Calculated properties

[MACE-MPA-0 (machine-learned potential)] CHfNW in P3m1: formation energy per atom = -0.4 eV/atom
[DFT (r2SCAN)] CoIr₅Ta₂ in Amm2: formation energy per atom = -0.6 eV/atom
[AM05] B₂PSb in P3m1 (remark: doubtful: it includes the strain energy of another functional's geometry): formation energy per atom = 0.1 eV/atom
[RPA@r2SCAN] AlCuO₂ in R3m (remark: doubtful: it includes the strain energy of another functional's geometry): formation energy per atom = -1.9 eV/atom
[MS2] F₆GeLiRb in P312 (remark: doubtful: it includes the strain energy of another functional's geometry): formation energy per atom = -2.7 eV/atom
[DFT (PBEsol)] MoN₃TiZr in I4mm: formation energy per atom = -1.4 eV/atom
[DFT (r2SCAN)] GeLi₂Se₃ in Cc: formation energy per atom = -0.9 eV/atom
[rev-vdW-DF2] Pd3Al2Sn3 in R-3m (remark: doubtful: it includes the strain energy of another functional's geometry): formation energy per atom = -0.1 eV/atom
[PET-MAD-S 1.6 (machine-learned potential)] BiGaIn₄P₄ in R3m: formation energy per atom = -0.3 eV/atom
[DFT (PBEsol)] Sc5GaTe4 in I4/m: formation energy per atom = -1.1 eV/atom
[DFT (PBEsol)] Fe₅Sn in Cmmm: formation energy per atom = 0.1 eV/atom
[SevenNet-l3i5 (machine-learned potential)] La4WSe2S in Fmmm: formation energy per atom = -1.1 eV/atom
[DFT (r2SCAN)] Cu₂S₅Y₂Zn in Cm (remark: doubtful: it includes the strain energy of another functional's geometry): formation energy per atom = -1.3 eV/atom
[DFT (PBEsol)] Mg₂O₃S₂Zn₃ in P1: formation energy per atom = -1.5 eV/atom
[PET-OMat-S (machine-learned potential)] CaTiMnP2 in I-4m2 (remark: doubtful: it relaxed to a cell whose proportions differ from the given one's by over 8%): formation energy per atom = -0.9 eV/atom
[DFT (r2SCAN)] NNbZr in P4/nmm: formation energy per atom = -1.3 eV/atom
[PET-OMAD-S (machine-learned potential)] Ag₂AuCdSc₄ in R3̄m: formation energy per atom = -0.5 eV/atom
[WC] AlAuSTe in I2₁2₁2₁ (remark: doubtful: it includes the strain energy of another functional's geometry): formation energy per atom = -0.3 eV/atom
[DFT (r2SCAN)] CdCu₂HfSe₂Te₂ in Fmm2: formation energy per atom = -0.6 eV/atom
[hybrid DFT (HSE06)] Au₂HgSSe₃Si in Cm: formation energy per atom = -0.2 eV/atom
[optB88-vdW] AsB₆ in R3̄m: formation energy per atom = -0.2 eV/atom
[BLYP] CoAu6In2 in C2/m (remark: doubtful: it includes the strain energy of another functional's geometry): formation energy per atom = 0.1 eV/atom
[DFT (PBEsol)] CeO₄W in C2/c: formation energy per atom = -2.7 eV/atom
[DFT (r2SCAN)] Cl₆CsFeMn in P3̄1m (remark: doubtful: the run may have ended in a false, metastable or unconverged electronic or spin state): formation energy per atom = -1.5 eV/atom